First-principles data

Ge2IrLa, thin (001)-oriented layer, ca. 9 Å thick, outermost iridium exchanged for platinum | BLYP | work function φ: 3.38 eV
IrO3Sr2, thin (100)-oriented layer, thickness ≈ 7 Å, indices referred to the ordered cell, Rh substituted for the outermost Ir | PBEsol | work function φ: 2.56 eV
CaRhNiSi2 in I-4m2, (100) surface, 5.9 Å film | HSE06 | work function φ: 4.03 eV
Mo6TaTi2(010) surface in C2/m, 13.2 Å thin film | r²SCAN | work function φ: 4.71 eV
diniobium carbide (Nb2C), thin (010)-oriented layer, ca. 8 Å thick, outermost niobium exchanged for zirconium | r²SCAN | work function φ: 2.94 eV
Al5Se8(001) surface in F-43m, 15.6 Å thin film | HISS | work function φ: 6.00 eV
GeLaTi(100) surface in P4/nmm, 8.2 Å thin film | HSE06 (remark: doubtful) | work function φ: 2.89 eV
HfPo(001) surface in Fm-3m, 11.9 Å thin film | r²SCAN | work function φ: 3.49 eV
CuSbTi(100) surface in I4/mmm, 11.6 Å thin film | SG4 | work function φ: 4.28 eV
LaNbSi3(11-20) surface in P6_3/mmc, 9.3 Å thin film | r²SCAN | work function φ: 4.26 eV
AgBaMg(001) surface in Pnma, 17.9 Å thin film | r2SCAN+SOC | work function φ: 2.22 eV
ordered Ba0.75Ca0.25(11-20) surface in P-6m2, 6.3 Å thin film | HSE06 (remark: doubtful: a label or description may not fit the structure that was computed) | work function φ: 2.40 eV
Ru2CoNi2Al3 in R3m, (11-20) surface, 4.1 Å film | r²SCAN | work function φ: 4.78 eV
VNi3 in P63/mmc, (10-10) surface, 8.5 Å film | PBEsol | work function φ: 4.85 eV
IrPd2Sn4, thin (10-11)-oriented layer, thickness ≈ 11 Å, indices referred to the ordered cell, Pb substituted for the outermost Sn | v2-sregTM | work function φ: 3.98 eV
Au5CuSn4, thin (110)-oriented layer, ca. 12 Å thick, outermost tin exchanged for silver | vdW-DF2 | work function φ: 4.86 eV